Al-on-Si substitutional center near the interface of SiO$_{2}$ with the polar basal planes of 4H-SiC, depth 3.2 Å in 4H-SiC from interface 1, Si-face (0001) 4H-SiC/SiO$_{2}$, 4-fold C-coordinated site / HSE06 (remark: one site in one model; a charge may be bound only by the small cell; this method missed its lab check) / E$_{opt}$(0 → -1) above E$_{V}$ of 4H-SiC 0.36 eV / lattice relaxation energy following the vertical 0 → -1 transition 0.19 eV / mass-weighted distortion ΔQ (0/-1) 0.7 amu^½ Å
interstitial H near the interface of Al2O3 on 4H-SiC(0001), 2.5 Å into the 4H-SiC from interface 2, the C face, (000-1), of 4H-SiC against Al2O3, bonded to 1 C + 1 Si at charge +1, bonded to 1 C at charge -1 / HSE06 (remark: one site in one model; a metastable level; this method missed its lab check; includes rebonding) / E$_{opt}$(+1 → 0) above E$_{V}$ of 4H-SiC 3.01 eV / lattice relaxation energy following the vertical +1 → 0 transition 1.01 eV / E$_{opt}$(0 → +1) above E$_{V}$ of 4H-SiC 0.78 eV / lattice relaxation energy following the vertical 0 → +1 transition 1.22 eV / mass-weighted distortion ΔQ (+1/0) 2.9 amu^½ Å